Ge2Si5C [Pmm2] (+5.4% shear strain between [010] and [001]) was studied in PBEsol, where its density of states within about 0.2 eV of the Fermi energy equals 0.063 states/eV per atom, its energy relative to the unstrained structure equals 12.81 meV atom⁻¹ and its shearing stress equals 4.199 GPa.

Al8P3As5 [R3m] ((0001) biaxial strain, ε = +2%) was studied in PBEsol, where its strain component in the direction normal to (0001) equals -1.056 %.

InGaNAs [P3m1] was studied in PET-OMat-S (machine-learned potential), where its incompressibility equals 72 GPa.

MnZr6Te2 [P-62m] (ε_biax = +3% in the (10-10) plane, all other strains zero) was studied in PET-OMat-S (machine-learned potential), where its energy relative to the unstrained structure equals 25.29 meV atom⁻¹ and its direction-averaged in-plane stress σip (positive for tension) equals 5.842 GPa.